DFT results

r2SCAN+rVV10 predicts that the (001) facet of marcasite RuP2 has a surface energy of 2.17 J/m².

r2SCAN+rVV10 gives the (105) surface of LaPtP (space group I41md) a surface energy of 1.41 J/m².

r2SCAN+rVV10 gives the (100) facet of CsCl-type LiMg a surface energy of 0.75 J/m².

r2SCAN meta-GGA predicts that the (10-12) facet of ThAu2 (space group P6/mmm) has a surface energy of 1.22 J/m².